Bi₁₂SnO₂₀ in I23
functional: r2SCAN meta-GGA
number of electrons in occupied 6s states per Bi atom: 1.7
occupied Bi 6s band center relative to the valence band maximum: -8.10 eV
number of electrons in occupied 6p states per Bi atom: 1.4
occupied Bi 6p band center relative to the valence band maximum: -3.33 eV
number of electrons in occupied 5s states per Sn atom: 0.7
occupied Sn 5s band center relative to the valence band maximum: -5.92 eV

Ba₃Pd₂Sb₃ in Cmcm
functional: r2SCAN+rVV10
Ba 5d projected DOS at the Fermi level (states/eV per Ba atom): 0.29
Pd 4d projected DOS at the Fermi level (states/eV per Pd atom): 0.32
Sb 5s projected DOS at the Fermi level (states/eV per Sb atom): 0.020
Sb 5p projected DOS at the Fermi level (states/eV per Sb atom): 0.53

Ag₂HgSeBr₂ in Cmc2₁
functional: r2SCAN+rVV10
mean Ag Bader volume: 22.0 Å³
mean Hg Bader volume: 24.3 Å³
mean Se Bader volume: 28.3 Å³
mean Br Bader volume: 31.2 Å³

monoclinic BaCO3 in P21/m
functional: HSE06 hybrid DFT
theoretical lowest direct bandgap: 6.41 eV
theoretical fundamental gap including spin–orbit effects: 6.27 eV